First-principles data

| Formula | Case | Theory | Remark | O K-edge XANES peak height (absolute cross section, peak 1 of 2) [Mb] | Cross section at the 2nd of 2 maxima in the O K-edge NEXAFS [Mb] |
|---|---|---|---|---|---|
| low-density amorphous structure of InGaZnO4 at 4.75 grams per cubic centimetre | O atom (of a hydroxyl; neighbours Ga at 1.87 Å (which has 4 O), In at 2.21 Å (6 O); H at 0.964 Å; 0.96 Å from the defect) at interstitial H (charge +1; as a hydroxyl; nearest metals Ga at 2.4 Å, In at 2.7 Å, Ga at 3.3 Å, Zn at 3.5 Å and Ga at 3.7 Å), spectrum broadened by 1 eV, photon energies calibrated using the experimental ZnO peak | r2SCAN with half a core hole | not checked against measurements; a learned potential made the glass | 1.46 | 1.02 |